First-principles data

| compound | symmetry | system | method | remark | CBM effective mass [m0] |
|---|---|---|---|---|---|
| 3R-molybdenum(IV) sulfide | R3m, #160 | atomically thin sheet, 2-layer slab | LAK | - | 0.45 |
| pyrochlore lanthanum zirconium oxide | - | - | PBEsol | - | 0.96 |
| Cd₂AlGa₃S₈ | C2, #5 | - | r²SCAN | - | 0.25 |
| HfZrGeSiO8 | I-4 | - | PBE | - | 1.52 |
| Ga₆TeSe₅ | Cm, #8 | - | r²SCAN+D3(BJ) | doubtful | 0.14 |
| ScBiGa₂O₆ | R3, #146 | - | PBEsol | doubtful | 0.67 |
| ordered Al₀.₇₅In₀.₂₅As | P-43m, #215 | - | PBEsol | - | 0.14 |
| BaSc₂HfO₆ | Pmc2₁, #26 | - | PBEsol | - | 1.28 |
| Al₅In₂GaAs₈ | I-4m2, #119 | - | PBEsol | - | 0.09 |
| Ge₂N₂O | Cmc2₁, #36 | - | r²SCAN | - | 0.32 |
| 2H-tin(IV) sulfide | P-3m1, #164 | - | optB86b-vdW | - | 0.38 |
| Mg₂GeSiN₄ | P2₁, #4 | - | PBEsol | - | 0.30 |
| Cs2SnBr2ClI3 | Fmm2 | - | PBE | - | 0.36 |
| Al₃As₂Sb | I-4m2, #119 | - | r²SCAN | doubtful | 0.34 |
| PbSbAsO₆ | P312, #149 | - | PBE | - | 0.36 |
| gallium monosulfide (GaS) | P-6m2, #187 | atomically thin sheet, thickness 1 layer | GLLB-SC | - | 0.55 |